DFT results

According to r2SCAN+rVV10, Xe (xenon) (P63/mmc) (at 4 GPa) has an enthalpy relative to the fcc structure of -0.19 meV/atom. According to MS0, Kr (krypton) (R-3m) (at 8 GPa) (remark: doubtful: it includes the strain energy of another functional's geometry) has an enthalpy relative to the fcc structure of -0.12 meV/atom.